DFT results

| crystal | space group | case | functional | result |
|---|---|---|---|---|
| SnGe6Pb | #156 | In_Ge (site 4 of 6), 1 in every 24 substituted | LDA | substitution energy 0.04 eV |
| Ga3As2PO12 | C2 | - | PBEsol | mean distance from P to its 4 nearest neighbours 1.543 Å; mean distance from As to its 4 nearest neighbours 1.707 Å |